Computed values

crystal & space group & system & functional & remark & result \\
\hline
TiSe2 & P63mc & +1.6% biaxial strain in the (0001) plane, other dimensions held & HSE06+D3(BJ) & - & near-Fermi-level density of states (DOS, window half-width ≈ 0.2 eV) 0.147 states/eV per atom; strain energy 4.272 meV/atom; ⟨σ_∥⟩ (tension positive) 2.114 GPa \\
hexagonal Hf₂Ta₂Al₃ & P6/mmm & - & SCAN & - & near-Fermi-level density of states (DOS, window half-width ≈ 0.2 eV) 0.632 states/eV per atom \\
cubic LuAl & Pm3̄m & +0.8% strain applied along the [001] axis & SevenNet-l3i5 (machine-learned potential) & - & lowest Γ-point phonon frequency excluding acoustic modes (imaginary reported as negative) 235.1 cm-1 \\
orthorhombic BaSrHgSb₂ & Cmc2₁ & - & HSE06 & - & volume 35.4 Å³/atom \\
Ca2Au2AsP & P3m1 & - & PET-MAD-S 1.6 (machine-learned potential) & doubtful & volume 21.7 Å³/atom \\
hexagonal HfTiSi & P6̄2m & - & r2SCAN+rVV10 & - & formation energy -0.82 eV/atom \\
rhombohedral Sr₂OS & R3̄m & - & HSE06 & - & volume 22.0 Å³/atom \\
AlPbTe3 & P-31m & - & rVV10 & - & volume 33.0 Å³/atom \\
monoclinic NaGeH & P2₁/m & - & AM05 & doubtful: the gap is so narrow that the bands may be crossed or inverted & theoretical bandgap energy 0.03 eV \\
tetragonal ordered LaP₀.₅Sb₀.₅ & P4/mmm & - & HSE06 & without LO-TO splitting & highest phonon wavenumber at q = 0 (without LO–TO splitting) 163 cm-1 \\
rhombohedral ordered In₀.₅GaAl₀.₅O₃ & R3̄ & pressure: 2.5 GPa & PET-OMat-S+D3(BJ) (machine-learned potential) & - & average lattice thermal conductivity at 300 K 7.046 W m⁻¹ K⁻¹; κ_lat ⊥ c at 300 K 6.872 W m⁻¹ K⁻¹; lattice thermal conductivity parallel to c (300 K) 7.393 W m⁻¹ K⁻¹; lattice thermal conductivity (κ_xx + κ_yy + κ_zz)/3 at 300 K with one isotope per element 7.064 W m⁻¹ K⁻¹ \\
rhombohedral ordered Cd₀.₅Hg₀.₅Te & R3m & - & r2SCAN+rVV10 & - & formation energy -0.33 eV/atom \\
HfNb & Fd-3m & - & HSE06 & - & volume 20.1 Å³/atom \\
rhombohedral SnSi₆C₇ & R3m & - & r2SCAN & - & electron effective mass 0.43 m₀ \\
rhombohedral CdIn₂SnO₆ & R3̄ & - & r2SCAN & - & formation energy -1.68 eV/atom \\
tetragonal TlInCd₂F₄Cl₂ & I4mm & - & rVV10 & - & formation energy -1.79 eV/atom \\
tetragonal ScZrGa & I4mm & cell parameters taken from ScZrAl & HSE06 & - & lowest Γ-point phonon frequency excluding acoustic modes (imaginary reported as negative) 146.4 cm-1 \\
trigonal Zn₃SeTe₂ & P3m1 & - & PBEsol & without LO-TO splitting & highest phonon wavenumber at q = 0 (without LO–TO splitting) 217 cm-1 \\
orthorhombic Ga₃SbNAs₃ & Amm2 & cell parameters taken from Ga₃AlNAs₃ & r2SCAN & - & lowest Γ-point phonon frequency excluding acoustic modes (imaginary reported as negative) 41.73 cm-1 \\
tetragonal ordered K₀.₅Rb₀.₅HF₂ & I422 & - & mBEEF & doubtful & harmonic average of the effective mass of holes over crystal directions 5.481 m₀ \\
Mn2Pb3Se2Te3 & R3m & - & r2SCAN & not the ground state & lowest Γ-point phonon frequency excluding acoustic modes (imaginary reported as negative) 33.18 cm-1 \\
monoclinic TiGeP₂O & Cc & - & PBEsol & without LO-TO splitting & highest phonon wavenumber at q = 0 (without LO–TO splitting) 717 cm-1 \\
trigonal ordered MgS₀.₅Te₀.₅ & P3m1 & (0001)-plane biaxial strain: +2.25% & r2SCAN & - & strain energy 6.600 meV/atom; ⟨σ_∥⟩ (tension positive) 1.664 GPa \\
monoclinic Sr₂ScWS₃O₃ & Cm & - & PBEsol & - & Hill shear modulus 44.96 GPa; Hill Young's modulus E_H 117.0 GPa; ν_VRH 0.301; longitudinal sound velocity v_l (polycrystalline) 5.503 km/s; polycrystalline shear wave velocity 2.937 km/s; Debye characteristic temperature from elastic data 376.5 K \\